Computed values

Pb2ZrTiO6 in Imm2, neutral Ti-on-Zr antisite, 40-atom cell by DFT-PBE => calculated widest band gap in the vicinity of the Fermi level 2.510 eV, calculated HOMO-LUMO energy gap ΔEHL 2.510 eV
ordered AlAs0.5Sb0.5 in R3m by DFT (r2SCAN) => calculated widest band gap in the vicinity of the Fermi level 0.888 eV, calculated HOMO-LUMO energy gap ΔEHL 0.888 eV
ordered W0.5Mo0.5Te2 in P-6m2 by rVV10 => calculated widest band gap in the vicinity of the Fermi level 0.727 eV, calculated HOMO-LUMO energy gap ΔEHL 0.727 eV
Ge2SbAsTe5 in P3m1 by HSE06@PBE (remark: doubtful: the step to a band edge, which was taken from another method's bands, may not hold here) => calculated widest band gap in the vicinity of the Fermi level 0.335 eV, calculated HOMO-LUMO energy gap ΔEHL 0.335 eV